Calculated properties

crystal; method; separation between the metal and substrate slabs [Å]
TiN(001) on AlPO4(10−12) (berlinite structure); r2SCAN+rVV10; 2.18
CuZn(110)/rutile-type TiO₂(110) interface; r2SCAN+rVV10; 1.73
Cu(001)/α-silicon nitride-type Si₃N₄(0001) interface; r2SCAN+rVV10; 1.60
Ce(001)/CaF₂(111) interface; r2SCAN+rVV10; 2.55
Pb(111)/Nb₂O₅(100) interface; r2SCAN+rVV10; 2.68
Ag(111)/Nb₂O₅(100) interface; r2SCAN+rVV10; 2.31
TiN(001)/LaInO₃(001) interface; r2SCAN+rVV10; 1.98
CuZn(110)/YPO₄(100) interface; r2SCAN+rVV10; 2.12
Sn(100)/rutile-type TiO₂(101) interface; r2SCAN+rVV10; 2.38
Os(0001)/PbO(001) interface; r2SCAN+rVV10; 2.57
Pd(111)/TaSi₂(101̄1) interface; r2SCAN+rVV10; 1.59
Bi(0001) on BaO(001) (rock salt structure); r2SCAN+rVV10; 2.79